Calculated properties

compound, system, functional, result
[Co(C2H3N3)2(H2O)4]2+ (solvent: water), "octahedral, quartet, ligand bound by 2 ring N, protonated at ring N ×2; ligand, in any protonation state: 1,2,4-triazole", ωB97M-V/SMD//B3LYP-D4 with no outer waters, HOMO energy -10.289 eV; LUMO energy (may be a diffuse state) 0.496 eV; continuum solvation energy -789.4 kJ/mol; dipole moment (about the center of mass) 10.80 D
[Ga(CH3N5)(OH)(H2O)4]2+ (solvent: water), "octahedral, singlet, ligand bound by 1 ring N, protonated at ring N; ligand, in any protonation state: 5-aminotetrazolate", ωB97M-V/SMD//B3LYP-D4 with no outer waters, HOMO energy -9.851 eV; LUMO energy (may be a diffuse state) 0.285 eV; continuum solvation energy -895.6 kJ/mol; dipole moment (about the center of mass) 10.34 D
[WO2(C4H3O6)(OH)(H2O)]2- in aqueous media, "distorted octahedral, singlet, ligand bound by 1 alcohol O and 1 carboxyl O, protonated at alcohol O; ligand, in any protonation state: L-tartrate", ωB97M-V/SMD//B3LYP-D4 with no outer waters, HOMO energy -9.692 eV; LUMO energy (may be a diffuse state) 0.872 eV; continuum solvation energy -770.5 kJ/mol; dipole moment (about the center of mass) 12.61 D
aqueous [Ce(SO4)2(H2O)5], "distorted capped square antiprismatic, singlet, ligand bound by 4 sulfuryl O; ligand, in any protonation state: sulfate", ωB97M-V/SMD//B3LYP-D4 with no outer waters, HOMO energy -10.540 eV; LUMO energy (may be a diffuse state) -2.411 eV; continuum solvation energy -470.6 kJ/mol; dipole moment 35.21 D
aqueous species Ru(C3H4N2)(H2O)5³⁺, "octahedral, doublet, ligand bound by 1 ring N, protonated at ring N; ligand, in any protonation state: imidazole", ωB97M-V/SMD//B3LYP-D4 with no outer waters, HOMO energy -9.731 eV; LUMO energy (may be a diffuse state) -1.835 eV; continuum solvation energy -1806.8 kJ/mol; dipole moment (about the center of mass) 9.52 D
aqueous [BF3(OH)]⁻ ion, "tetrahedral geometry, singlet state", ωB97M-V/SMD//B3LYP-D4 with no outer waters, HOMO energy -10.933 eV; LUMO energy (may be a diffuse state) 0.802 eV; continuum solvation energy -262.1 kJ/mol; dipole moment (about the center of mass) 2.17 D
aqueous [RuF(OH)4(H2O)]²⁻, "octahedral, doublet", ωB97M-V/SMD//B3LYP-D4 with no outer waters, HOMO energy -7.373 eV; LUMO energy (may be a diffuse state) 0.910 eV; continuum solvation energy -999.4 kJ/mol; dipole moment (about the center of mass) 4.54 D
[SbOCl(OH)4]2- in aqueous media, singlet with an octahedral ligand arrangement, ωB97M-V/SMD//B3LYP-D4 with no outer waters, HOMO energy -9.387 eV; LUMO energy (may be a diffuse state) 0.383 eV; continuum solvation energy -885.4 kJ/mol; dipole moment (about the center of mass) 0.20 D
[Mg(OH)2(H2O)4](aq), "singlet state, distorted octahedral geometry", ωB97M-V/SMD//B3LYP-D4 with no outer waters, HOMO energy -9.790 eV; LUMO energy (may be a diffuse state) 0.581 eV; continuum solvation energy -164.6 kJ/mol; dipole moment 8.72 D
aqueous [La(H2O)9]³⁺, "tricapped trigonal prismatic, singlet", ωB97M-V/SMD//B3LYP-D4 with no outer waters, HOMO energy -12.187 eV; LUMO energy (may be a diffuse state) 0.184 eV; continuum solvation energy -1807.2 kJ/mol; dipole moment (about the center of mass) 1.79 D
Ga(HCO3)(OH)(H2O)4⁺ (aq), "octahedral, singlet, ligand bound by 1 O, protonated at O; ligand, in any protonation state: carbonate", ωB97M-V/SMD//B3LYP-D4 with no outer waters, HOMO energy -10.817 eV; LUMO energy (may be a diffuse state) 0.338 eV; continuum solvation energy -391.6 kJ/mol; dipole moment (about the center of mass) 12.70 D
aqueous species Ce(C2H4O2)(OH)(H2O)7³⁺, "capped square antiprismatic, singlet, ligand bound by 1 carboxyl O, protonated at carboxyl O; ligand, in any protonation state: acetate", ωB97M-V/SMD//B3LYP-D4 with no outer waters, HOMO energy -11.613 eV; LUMO energy (may be a diffuse state) -2.438 eV; continuum solvation energy -1759.5 kJ/mol; dipole moment (about the center of mass) 10.84 D